## Tl$_4$Na$_{16}$GeTe$_{12}$ in I23
hybrid DFT (HSE06) results
magnetic moment: 0.0 μ_B/atom

## Co$_4$YLu in F$\bar{4}$3m, transition: Curie
r2SCAN linear response results
mean-field T$_C$ from linear-response exchange parameters: 1031 K
linear-response Curie–Weiss temperature Θ$_{CW}$: 1031 K
energy width of the spin-wave dispersion from a linear-response (LR) calculation: 705 meV
spin-wave stiffness D from linear response: 613 meV Å²

## AgOCN in P2$_1$/m
HSE06 with spin-orbit coupling results
HSE06 spin-splitting energy ΔE at the CBM: 0.000 meV
bandgap calculated using HSE06 with SOC: 4.42 eV
VB-edge spin splitting Δ$_v$ from HSE06: 0.000 meV
linear spin-splitting coefficient at the valence band maximum (HSE06): 0.00 eV Å
linear spin-splitting coefficient at the conduction band minimum (HSE06): 0.00 eV Å
E$_g$^dir − E$_g$ (HSE06+SOC): 0.24 eV

## ScY$_2$TlK$_2$S$_6$ in C2/m, gap: HSE06, wavelength: 193, period: 100, width: 30, height: 150
Meep, on r2SCAN with the gap of HSE06 results
WGP extinction ratio at 193 nm: 26.7 dB
wire grid polarizer transmission (193 nm): 28 %

## cubic double perovskite NbYBa$_2$O$_6$
DFT (r2SCAN) results
magnetic moment: 0.0 μ_B/atom

## SnCaTe$_2$ in C2/c
hybrid DFT (HSE06) results
calculated E$_g$: 1.7 eV

## NiFe$_2$ (101) in I4/mmm
DFT (r2SCAN) results
work function: 4.0 eV

## Ta$_4$TlLi$_4$Cs$_7$O$_{16}$ in P1
r2SCANh results
static ε$_r$: 10